the reaction TaCl* → Ta* + Cl* on N-terminated ε-TaN(10-11) by harmonic transition-state theory on RPBE//rev-vdW-DF2 -> log₁₀ of the forward rate constant kf (s⁻¹) at 200 °C 2.5, log₁₀ of the forward rate constant kf (s⁻¹) at 300 °C 4.2, log₁₀ of the forward rate constant kf (s⁻¹) at 400 °C 5.4, log10 of the reverse rate coefficient in s⁻¹ per surface site at 300 °C, for unit coverages of the reacting species 11.3
reaction Ir(EtCp)(cod)* + O* → Ir(cod)* + cyclo[C(CH2CH3)(O)CHCHCHCH]* on Ir(111), cod: 1,5-cyclooctadiene by harmonic transition-state theory on RPBE//rev-vdW-DF2 (remark: DFT didn't follow the whole path) -> log10 of the forward rate constant in s⁻¹ at 200 °C, per site at unit coverages 2.9, log10 of the forward rate constant in s⁻¹ at 300 °C, per site at unit coverages 4.5, log10 of the forward rate constant in s⁻¹ at 400 °C, per site at unit coverages 5.6, log10 of the reverse rate coefficient in s⁻¹ per surface site at 300 °C, for unit coverages of the reacting species -8.2
splitting of adsorbed SiI3N(C(CH3)(NCH3))(CH3) into surface-bound SiI3 and N,N'-dimethylacetamidinate fragments on the CoSi2(111) face terminated by silicon, Me-amd: N,N'-dimethylacetamidinate by harmonic transition-state theory on rev-vdW-DF2 (remark: this method missed its lab check on barriers; a lower, chelated state may have been missed; only an estimate, as no saddle converged) -> log₁₀ of the forward rate constant kf (s⁻¹) at 200 °C 6.8, log₁₀ of the forward rate constant kf (s⁻¹) at 300 °C 7.9, log₁₀ of the forward rate constant kf (s⁻¹) at 400 °C 8.6
SiHOCH(CH2N(CH3)2)(CH3)* + H* formation from SiH2OCH(CH2N(CH3)2)(CH3)* on (100)-oriented, nickel-terminated δ-Ni2Si (axes chosen so that b < a < c) by harmonic transition-state theory on r2SCAN+rVV10//rev-vdW-DF2 (remark: the same calculation in rev-vdW-DF2 missed its lab check on barriers) -> log₁₀ of the forward rate constant kf (s⁻¹) at 200 °C 9.4, log₁₀ of the forward rate constant kf (s⁻¹) at 300 °C 10.2, log₁₀ of the forward rate constant kf (s⁻¹) at 400 °C 10.8, log10 of the reverse rate coefficient in s⁻¹ per surface site at 300 °C, for unit coverages of the reacting species 13.1
the reaction Ti(N(CH3)2)2Cl2* + H* → Ti(N(CH3)2)2Cl* + HCl* on Al-terminated γ-TiAl(110) by harmonic transition-state theory on optB88-vdW//rev-vdW-DF2 (remark: the same calculation in rev-vdW-DF2 missed its lab check on barriers) -> log10 of the forward rate constant in s⁻¹ at 200 °C, per site at unit coverages -11.7, log10 of the forward rate constant in s⁻¹ at 300 °C, per site at unit coverages -7.2, log10 of the forward rate constant in s⁻¹ at 400 °C, per site at unit coverages -4.1, log10 of the reverse rate coefficient in s⁻¹ per surface site at 300 °C, for unit coverages of the reacting species 6.3
*AlCl3 + *ScCl3 → *AlCl4 + *ScCl2 on the mixed Al/Sc-terminated Al3Sc(111) surface by harmonic transition-state theory on r2SCAN+rVV10//rev-vdW-DF2 (remark: the same calculation in rev-vdW-DF2 missed its lab check on barriers; only an estimate, as no saddle converged; further bonds break past the saddle) -> log10 of the forward rate constant in s⁻¹ at 200 °C, per site at unit coverages -1.4, log10 of the forward rate constant in s⁻¹ at 300 °C, per site at unit coverages 1.2, log10 of the forward rate constant in s⁻¹ at 400 °C, per site at unit coverages 3.0
dissociation of adsorbed CH2NC(CH3)NC into adsorbed CHNC(CH3)NC and H on Ru(0001) by harmonic transition-state theory on r2SCAN+rVV10//rev-vdW-DF2 (remark: the same calculation in rev-vdW-DF2 missed its lab check on barriers) -> log₁₀ of the forward rate constant kf (s⁻¹) at 200 °C 11.5, log₁₀ of the forward rate constant kf (s⁻¹) at 300 °C 11.8, log₁₀ of the forward rate constant kf (s⁻¹) at 400 °C 12.0, log10 of the reverse rate coefficient in s⁻¹ per surface site at 300 °C, for unit coverages of the reacting species 7.4
dissociation of adsorbed SiFI2 into adsorbed SiFI and I on the Ni/Si-terminated NiSi(111) surface by harmonic transition-state theory on rev-vdW-DF2 (remark: this method missed its lab check on barriers) -> log₁₀ of the forward rate constant kf (s⁻¹) at 200 °C 11.8, log₁₀ of the forward rate constant kf (s⁻¹) at 300 °C 11.9, log₁₀ of the forward rate constant kf (s⁻¹) at 400 °C 12.1
reaction Al(CH3CH(CH2)CH3)2(Me-amd)* → Al(CH3CH(CH2)CH3)2* + Me-amd* on Al-terminated θ-CuAl2(001), Me-amd: N,N'-dimethylacetamidinate by harmonic transition-state theory on r2SCAN+rVV10//rev-vdW-DF2 (remark: the same calculation in rev-vdW-DF2 missed its lab check on barriers; the path may rise further; only an estimate, as no saddle converged) -> log₁₀ of the forward rate constant kf (s⁻¹) at 200 °C 1.9, log₁₀ of the forward rate constant kf (s⁻¹) at 300 °C 3.8, log₁₀ of the forward rate constant kf (s⁻¹) at 400 °C 5.2, log10 of the reverse rate coefficient in s⁻¹ per surface site at 300 °C, for unit coverages of the reacting species 4.4, log10 of the reaction probability per incident gas molecule at 300 °C -0.4
MoCl(ads) + H(ads) → Mo(ads) + HCl(ads) on Si-terminated tetragonal MoSi2(112) by harmonic transition-state theory on optB88-vdW//rev-vdW-DF2 (remark: the same calculation in rev-vdW-DF2 missed its lab check on barriers; no saddle was found on the path) -> log10 of the forward rate constant in s⁻¹ at 200 °C, per site at unit coverages -11.7, log10 of the forward rate constant in s⁻¹ at 300 °C, per site at unit coverages -7.1, log10 of the forward rate constant in s⁻¹ at 400 °C, per site at unit coverages -3.9, log10 of the reverse rate coefficient in s⁻¹ per surface site at 300 °C, for unit coverages of the reacting species 13.1
decomposition of adsorbed MoO((CH3)3CN) to adsorbed Mo((CH3)3CN) and adsorbed O on Mo(110) by harmonic transition-state theory on rev-vdW-DF2 (remark: this method missed its lab check on barriers; a ligand is bound by another atom than usual; the saddle has no imaginary mode on a rigid slab; the barrier may be too low, as DFT didn't follow the whole path; an earlier saddle may be higher) -> log₁₀ of the forward rate constant kf (s⁻¹) at 200 °C 8.2, log₁₀ of the forward rate constant kf (s⁻¹) at 300 °C 9.1, log₁₀ of the forward rate constant kf (s⁻¹) at 400 °C 9.8
HI* + O* → OH* + I* on NbSi2 (10-12), Si-terminated surface by harmonic transition-state theory on RPBE//rev-vdW-DF2 (remark: the surface itself rearranges) -> log10 of the forward rate constant in s⁻¹ at 200 °C, per site at unit coverages 11.9, log10 of the forward rate constant in s⁻¹ at 300 °C, per site at unit coverages 11.9, log10 of the forward rate constant in s⁻¹ at 400 °C, per site at unit coverages 12.0, log10 of the reverse rate coefficient in s⁻¹ per surface site at 300 °C, for unit coverages of the reacting species 3.4
the reaction AlH2(EtCp)* → AlH(EtCp)* + H* on Al-terminated RuAl(100) by harmonic transition-state theory on optB88-vdW//rev-vdW-DF2 (remark: the same calculation in rev-vdW-DF2 missed its lab check on barriers) -> log₁₀ of the forward rate constant kf (s⁻¹) at 200 °C 3.9, log₁₀ of the forward rate constant kf (s⁻¹) at 300 °C 5.6, log₁₀ of the forward rate constant kf (s⁻¹) at 400 °C 6.8, log10 of the reverse rate coefficient in s⁻¹ per surface site at 300 °C, for unit coverages of the reacting species 11.4, log10 of the reaction probability per incident gas molecule at 300 °C 0.0
the reaction WO2Br* → WOBr* + O* on W(110) by harmonic transition-state theory on optB88-vdW//rev-vdW-DF2 (remark: the same calculation in rev-vdW-DF2 missed its lab check on barriers) -> log₁₀ of the forward rate constant kf (s⁻¹) at 200 °C 11.2, log₁₀ of the forward rate constant kf (s⁻¹) at 300 °C 11.5, log₁₀ of the forward rate constant kf (s⁻¹) at 400 °C 11.7, log10 of the reverse rate coefficient in s⁻¹ per surface site at 300 °C, for unit coverages of the reacting species 3.7
surface reaction SiH2N(C(CH3)(NCH3))(CH3)(ads) → SiHN(C(CH3)(NCH3))(CH3)(ads) + H(ads) on Ni(111) by harmonic transition-state theory on RPBE//rev-vdW-DF2 -> log₁₀ of the forward rate constant kf (s⁻¹) at 200 °C 8.4, log₁₀ of the forward rate constant kf (s⁻¹) at 300 °C 9.1, log₁₀ of the forward rate constant kf (s⁻¹) at 400 °C 9.6, log10 of the reverse rate coefficient in s⁻¹ per surface site at 300 °C, for unit coverages of the reacting species 6.7
CO2_ad → CO_ad + O_ad on PtSi (011) (Si-terminated, axes b < a < c) by harmonic transition-state theory on rev-vdW-DF2 (remark: this method missed its lab check on barriers) -> log₁₀ of the forward rate constant kf (s⁻¹) at 200 °C 10.2, log₁₀ of the forward rate constant kf (s⁻¹) at 300 °C 10.8, log₁₀ of the forward rate constant kf (s⁻¹) at 400 °C 11.3, log10 of the reaction probability per incident gas molecule at 300 °C -1.1
ring cleavage of cyclo[CHCHCHCHCHCHCHCH]* to give CHCHCHCHCHCHCHCH* on the (111) facet of Cu by harmonic transition-state theory on optB88-vdW//rev-vdW-DF2 (remark: the same calculation in rev-vdW-DF2 missed its lab check on barriers; only an estimate, as no saddle converged) -> log₁₀ of the forward rate constant kf (s⁻¹) at 200 °C -8.4, log₁₀ of the forward rate constant kf (s⁻¹) at 300 °C -4.6, log₁₀ of the forward rate constant kf (s⁻¹) at 400 °C -2.0, log₁₀ of the backward rate constant kb (s⁻¹) at 300 °C 5.4, log10 of the reaction probability per incident gas molecule at 300 °C -7.5
AlI* -> Al* + I* on Al/Co-terminated CoAl (110) by harmonic transition-state theory on rev-vdW-DF2 (remark: this method missed its lab check on barriers; an earlier saddle may be higher) -> log₁₀ of the forward rate constant kf (s⁻¹) at 200 °C 8.2, log₁₀ of the forward rate constant kf (s⁻¹) at 300 °C 8.9, log₁₀ of the forward rate constant kf (s⁻¹) at 400 °C 9.4, log10 of the reverse rate coefficient in s⁻¹ per surface site at 300 °C, for unit coverages of the reacting species 7.7, log10 of the reaction probability per incident gas molecule at 300 °C 0.0
the reaction Ti(CH3CH(CH3)O)* → Ti* + CH3CH(CH3)O* on Si-terminated C49-TiSi2(021) (axes a < c < b) by harmonic transition-state theory on RPBE//rev-vdW-DF2 (remark: the saddle has no imaginary mode on a rigid slab) -> log₁₀ of the forward rate constant kf (s⁻¹) at 200 °C -9.5, log₁₀ of the forward rate constant kf (s⁻¹) at 300 °C -5.8, log₁₀ of the forward rate constant kf (s⁻¹) at 400 °C -3.1, log10 of the reverse rate coefficient in s⁻¹ per surface site at 300 °C, for unit coverages of the reacting species 2.6
dissociation of adsorbed CHCHCHCHCHCH into adsorbed CHCHCHCHCHC and H on Rh(111) by harmonic transition-state theory on RPBE//rev-vdW-DF2 -> log₁₀ of the forward rate constant kf (s⁻¹) at 200 °C 9.5, log₁₀ of the forward rate constant kf (s⁻¹) at 300 °C 10.2, log₁₀ of the forward rate constant kf (s⁻¹) at 400 °C 10.7, log10 of the reverse rate coefficient in s⁻¹ per surface site at 300 °C, for unit coverages of the reacting species 8.0
reaction Al(N(CH3)2)(Cp)* → Al(Cp)* + N(CH3)2* on Al-terminated Al3Ti(110) by harmonic transition-state theory on RPBE//rev-vdW-DF2 -> log₁₀ of the forward rate constant kf (s⁻¹) at 200 °C 5.1, log₁₀ of the forward rate constant kf (s⁻¹) at 300 °C 6.5, log₁₀ of the forward rate constant kf (s⁻¹) at 400 °C 7.6, log10 of the reverse rate coefficient in s⁻¹ per surface site at 300 °C, for unit coverages of the reacting species 5.7
dissociation of adsorbed CH3N into adsorbed CH2N and H on the Al/Ir-terminated IrAl(110) surface by harmonic transition-state theory on rev-vdW-DF2 (remark: this method missed its lab check on barriers) -> log₁₀ of the forward rate constant kf (s⁻¹) at 200 °C 5.2, log₁₀ of the forward rate constant kf (s⁻¹) at 300 °C 6.6, log₁₀ of the forward rate constant kf (s⁻¹) at 400 °C 7.5, log10 of the reverse rate coefficient in s⁻¹ per surface site at 300 °C, for unit coverages of the reacting species 3.0
*AlBr2I → *AlBr2 + *I on Al3Ta(110) (Al-terminated) by harmonic transition-state theory on optB88-vdW//rev-vdW-DF2 (remark: the same calculation in rev-vdW-DF2 missed its lab check on barriers) -> log₁₀ of the forward rate constant kf (s⁻¹) at 200 °C 9.0, log₁₀ of the forward rate constant kf (s⁻¹) at 300 °C 9.6, log₁₀ of the forward rate constant kf (s⁻¹) at 400 °C 10.0, log10 of the reverse rate coefficient in s⁻¹ per surface site at 300 °C, for unit coverages of the reacting species 11.6, log10 of the reaction probability per incident gas molecule at 300 °C 0.0
reaction AlH(iPr-amd)* → Al(iPr-amd)* + H* on Al/Ni-terminated NiAl(110), iPr-amd: N,N'-diisopropylacetamidinate by harmonic transition-state theory on optB88-vdW//rev-vdW-DF2 (remark: the same calculation in rev-vdW-DF2 missed its lab check on barriers) -> log₁₀ of the forward rate constant kf (s⁻¹) at 200 °C 12.0, log₁₀ of the forward rate constant kf (s⁻¹) at 300 °C 12.2, log₁₀ of the forward rate constant kf (s⁻¹) at 400 °C 12.3, log10 of the reverse rate coefficient in s⁻¹ per surface site at 300 °C, for unit coverages of the reacting species 11.5
surface reaction CH3CH(ads) + O(ads) → CH2CH(ads) + OH(ads) on Pt(111) by harmonic transition-state theory on optB88-vdW//rev-vdW-DF2 (remark: the same calculation in rev-vdW-DF2 missed its lab check on barriers) -> log10 of the forward rate constant in s⁻¹ at 200 °C, per site at unit coverages 2.3, log10 of the forward rate constant in s⁻¹ at 300 °C, per site at unit coverages 4.2, log10 of the forward rate constant in s⁻¹ at 400 °C, per site at unit coverages 5.5, log10 of the reverse rate coefficient in s⁻¹ per surface site at 300 °C, for unit coverages of the reacting species 3.1
decomposition of adsorbed Ti(CH3CH(CH3)O)(NH3) to adsorbed Ti(NH3) and CH3CH(CH3)O species on the N/Ti-terminated (100) surface of TiN by harmonic transition-state theory on RPBE//rev-vdW-DF2 -> log₁₀ of the forward rate constant kf (s⁻¹) at 200 °C 1.1, log₁₀ of the forward rate constant kf (s⁻¹) at 300 °C 3.0, log₁₀ of the forward rate constant kf (s⁻¹) at 400 °C 4.3
formation of CH3C(CH)CH3* and H* from CH3C(CH2)CH3* on the Mo/N-terminated β-Mo2N(001) slab by harmonic transition-state theory on RPBE//rev-vdW-DF2 -> log₁₀ of the forward rate constant kf (s⁻¹) at 200 °C 7.1, log₁₀ of the forward rate constant kf (s⁻¹) at 300 °C 8.0, log₁₀ of the forward rate constant kf (s⁻¹) at 400 °C 8.7, log10 of the reverse rate coefficient in s⁻¹ per surface site at 300 °C, for unit coverages of the reacting species 7.4, log10 of the reaction probability per incident gas molecule at 300 °C -8.6
reaction Ru(dmbd)(CO)3* → Ru(CH3C(CH)C(CH2)CH3)(CO)3* + H* on Ru/Si-terminated CsCl-type RuSi(110), dmbd: 2,3-dimethylbutadiene by harmonic transition-state theory on r2SCAN+rVV10//rev-vdW-DF2 (remark: the same calculation in rev-vdW-DF2 missed its lab check on barriers; the barrier may be too low, as DFT didn't follow the whole path) -> log₁₀ of the forward rate constant kf (s⁻¹) at 200 °C 2.6, log₁₀ of the forward rate constant kf (s⁻¹) at 300 °C 4.4, log₁₀ of the forward rate constant kf (s⁻¹) at 400 °C 5.7, log10 of the reverse rate coefficient in s⁻¹ per surface site at 300 °C, for unit coverages of the reacting species -4.2, log10 of the reaction probability per incident gas molecule at 300 °C -4.7